Computed values

Q: What does optPBE-vdW give for Sr2Co2CuO5 (Amm2)?
A: The density of states within about 0.2 eV of the Fermi energy is 0.665 states/eV per atom, the spin polarisation near the Fermi level is -51.41 % and the max. atomic spin moment ms is 1.753 μB.

Task: estimate the LDA result for Ti2RuPt3Si4 (P-4m2) (at 15 GPa).
Answer: density of states within about 0.2 eV of the Fermi energy 0.393 states/eV per atom

Q: What does r2SCAN+rVV10 give for SnTaMoS6 (P3m1) (at 3 GPa)?
A: The density of states within about 0.2 eV of the Fermi energy is 0.316 states/eV per atom.

Task: estimate the r2SCAN+SOC result for V2Re7 (P-3m1) (-2.4% biaxial strain in the (0001) plane, other dimensions held).
Answer: density of states within about 0.2 eV of the Fermi energy 0.697 states/eV per atom, energy relative to the unstrained structure 44.83 meV/atom and average in-plane stress (tensile positive) -22.00 GPa

Task: estimate the HSE result for Mo4Ru5Ag (C2/m).
Answer: density of states within about 0.2 eV of the Fermi energy 0.479 states/eV per atom

Q: What does GGA-PBEsol give for Co3AgRu3 (I4mm)?
A: The density of states within about 0.2 eV of the Fermi energy is 1.222 states/eV per atom, the spin polarisation near the Fermi level is -20.09 % and the max. atomic spin moment ms is 1.663 μB.

Task: estimate the v2-sregTM result for ScCu3O6 (Cmmm) (-1.5% uniaxial strain along [010], other dimensions held).
Answer: density of states within about 0.2 eV of the Fermi energy 0.659 states/eV per atom

Task: estimate the r²SCAN result for CaHgGe (P4/nmm).
Answer: density of states within about 0.2 eV of the Fermi energy 0.226 states/eV per atom and E − E(P63/mmc) 90.33 meV/atom

Task: estimate the GGA-PBEsol result for a freestanding sheet of ZrSnS2Se2.
Answer: density of states within about 0.2 eV of the Fermi energy 0.159 states/eV per atom

Task: estimate the HISS result for BaMgAl3 (I-4m2).
Answer: density of states within about 0.2 eV of the Fermi energy 0.274 states/eV per atom, VRH shear modulus G 39.73 GPa, Young's modulus E in the Hill approximation 93.86 GPa, C11 86.48 GPa, C12 28.47 GPa and C13 29.28 GPa

Q: What does AM05 give for LaPtPb2Si (I4mm)?
A: The density of states within about 0.2 eV of the Fermi energy is 0.318 states/eV per atom.

Q: What does HSE give for Zr2Au4Ag3 (C2/m)?
A: The density of states within about 0.2 eV of the Fermi energy is 0.310 states/eV per atom.

Task: estimate the HISS result for cerium disilicide (I41/amd).
Answer: density of states within about 0.2 eV of the Fermi energy 0.871 states/eV per atom

Q: What does HSE give for WMoSi3C5 (R3m)?
A: The density of states within about 0.2 eV of the Fermi energy is 0.233 states/eV per atom.

Task: estimate the r2SCAN-L result for copper germanium sulfide (Imm2) (at 5 GPa).
Answer: density of states within about 0.2 eV of the Fermi energy 0.053 states/eV per atom

Q: What does r2SCAN+D4 give for In2B2NAs3 (Amm2) (at 3 GPa) (remark: doubtful)?
A: The density of states within about 0.2 eV of the Fermi energy is 0.426 states/eV per atom.

Q: What does r²SCAN give for B2 nitinol (Pm-3m)?
A: The density of states within about 0.2 eV of the Fermi energy is 1.266 states/eV per atom and the mean Fermi velocity ⟨vF⟩ is 3.588 10⁵ m/s.

Q: What does MS1 give for MnCo (Pm-3m) (+3% uniaxial strain along [001])?
A: The density of states within about 0.2 eV of the Fermi energy is 0.707 states/eV per atom, the mean Fermi velocity ⟨vF⟩ is 3.794 10⁵ m/s, the spin polarisation near the Fermi level is 79.24 %, the max. atomic spin moment ms is 3.029 μB, the energy relative to the unstrained structure is 7.471 meV/atom and the uniaxial stress (tension positive) is 6.266 GPa.

Q: What does HSE give for Co4Ga3Al (R-3m) (at 6 GPa)?
A: The density of states within about 0.2 eV of the Fermi energy is 0.243 states/eV per atom.

Task: estimate the r²SCAN result for Rh2Co3 (Fmmm) (at 2.5 GPa).
Answer: density of states within about 0.2 eV of the Fermi energy 1.102 states/eV per atom, spin polarisation near the Fermi level -50.39 % and max. atomic spin moment ms 2.055 μB

Task: estimate the HISS result for Zr6CrSb2 (P-62m) (-1.5% uniaxial strain along [1-100], other dimensions held).
Answer: density of states within about 0.2 eV of the Fermi energy 0.398 states/eV per atom, energy relative to the unstrained structure 3.213 meV/atom and uniaxial stress (tension positive) -3.335 GPa

Task: estimate the OFR2 result for Sr3BiO6 (R-3) (remark: doubtful: the average over energy may be far from the value at the Fermi level itself, and can even change the other way).
Answer: density of states within about 0.2 eV of the Fermi energy 1.221 states/eV per atom

Task: estimate the MS0 result for K2NiH4 (I4/mmm).
Answer: density of states within about 0.2 eV of the Fermi energy 0.171 states/eV per atom

Q: What does LAK give for PtNi3Al4 (Im-3m)?
A: The density of states within about 0.2 eV of the Fermi energy is 0.399 states/eV per atom.

Q: What does WC give for Hf3Sn (P63/mmc)?
A: The density of states within about 0.2 eV of the Fermi energy is 0.704 states/eV per atom.

Task: estimate the r²SCAN result for LiCoN (Pmn21) (+3% biaxial strain in the (010) plane).
Answer: density of states within about 0.2 eV of the Fermi energy 0.535 states/eV per atom, energy relative to the unstrained structure 10.41 meV/atom and average in-plane stress (tensile positive) 5.913 GPa

Q: What does HSEsol give for GdCu2 (Imma) (+3% biaxial strain in the (001) plane, other dimensions held)?
A: The density of states within about 0.2 eV of the Fermi energy is 0.547 states/eV per atom, the spin polarisation near the Fermi level is 9.06 % and the max. atomic spin moment ms is 7.189 μB.

Task: estimate the v2-sregTM result for AuAgZn2 (Fm-3m).
Answer: density of states within about 0.2 eV of the Fermi energy 0.240 states/eV per atom and mean Fermi velocity ⟨vF⟩ 14.20 10⁵ m/s

Q: What does BLYP give for CdAl8 (I4/mmm) (remark: doubtful)?
A: The density of states within about 0.2 eV of the Fermi energy is 0.332 states/eV per atom.

Task: estimate the GGA-PBEsol result for TiNb2Ru4Al (R-3m) (+1% biaxial strain in the (0001) plane).
Answer: density of states within about 0.2 eV of the Fermi energy 0.438 states/eV per atom, energy relative to the unstrained structure 3.736 meV/atom and average in-plane stress (tensile positive) 3.913 GPa

Task: estimate the r²SCAN result for MnCoN2 (I-42d).
Answer: density of states within about 0.2 eV of the Fermi energy 0.654 states/eV per atom

Task: estimate the HSE result for Ru3Mo4 (I4/mmm) (on the lattice of W3Mo4).
Answer: density of states within about 0.2 eV of the Fermi energy 0.774 states/eV per atom